Calculations on Pd7Cu (Fm-3m) with PBEsol yield a bulk resistivity at room temperature of 8.2 uOhm cm.
With PBEsol, we obtain for Ti2NbPd (Fm-3m) a bulk resistivity at room temperature of 36.4 uOhm cm.
Calculations on Zr3Pt (Pm-3n) (lattice parameters set to Ti3Pt values) with PBEsol yield a bulk resistivity at room temperature of 30.8 uOhm cm.
With r²SCAN, we obtain for W2V2Ge3Si5 (P4mm) a bulk resistivity at room temperature of 18.1 uOhm cm.
With PBEsol, we obtain for W2VSi6 (Fmmm) a bulk resistivity at room temperature of 18.3 uOhm cm.
With PBEsol, we obtain for WZrGe2 (P-6m2) a bulk resistivity at room temperature of 19.3 uOhm cm.
Calculations on TiW2Sn (Ama2) with PBEsol (remark: doubtful) yield a bulk resistivity at room temperature of 80.0 uOhm cm.
With PBEsol, we obtain for W4Nb3 (R3m) a bulk resistivity at room temperature of 5.0 uOhm cm.
Calculations on Zr2TiAu (P4/mmm) with PBEsol yield a bulk resistivity at room temperature of 60.1 uOhm cm.
Calculations on LaCuNiGe2 (I-4m2) (lattice parameters set to LaCuAuGe2 values) with PBEsol yield a bulk resistivity at room temperature of 24.9 uOhm cm.
With r²SCAN, we obtain for YCu3Ge (P4mm) a bulk resistivity at room temperature of 19.8 uOhm cm.
Calculations on NbIrCo2 (P4/mmm) (+1.6% biaxial strain in the (110) plane) with PBEsol yield a bulk resistivity at room temperature of 12.7 uOhm cm.
With r²SCAN, we obtain for HfTiLi2 (P4mm) a bulk resistivity at room temperature of 38.2 uOhm cm.
Calculations on Sr2AgSi (Amm2) with r²SCAN yield a bulk resistivity at room temperature of 57.1 uOhm cm.
Calculations on Sc2AsO (R-3m) with r²SCAN yield a bulk resistivity at room temperature of 91.0 uOhm cm.
With r²SCAN, we obtain for HfRhNiZn (I-4m2) a bulk resistivity at room temperature of 12.0 uOhm cm.
With PBEsol, we obtain for Zr3Ga (Pm-3n) (on the lattice of Ti3Ga) a bulk resistivity at room temperature of 46.2 uOhm cm.
With PBEsol, we obtain for WRu2Ag (Ama2) a bulk resistivity at room temperature of 39.2 uOhm cm.
Calculations on TiPtRhZn (I-4m2) (on the lattice of TiPtNiZn) with r²SCAN yield a bulk resistivity at room temperature of 9.0 uOhm cm.
Calculations on RhCu3 (Cmmm) with r²SCAN yield a bulk resistivity at room temperature of 8.5 uOhm cm.
With r²SCAN, we obtain for LaPd2Ga (P63/mmc) (on the lattice of ScPd2Ga) a bulk resistivity at room temperature of 16.2 uOhm cm.
With PBEsol, we obtain for W2IrNi (Pmm2) a bulk resistivity at room temperature of 14.8 uOhm cm.
Calculations on Sc3Al (I4/mmm) with PBEsol yield a bulk resistivity at room temperature of 51.6 uOhm cm.
With r²SCAN, we obtain for ordered Mo0.5W0.5 (Amm2) a bulk resistivity at room temperature of 5.6 uOhm cm.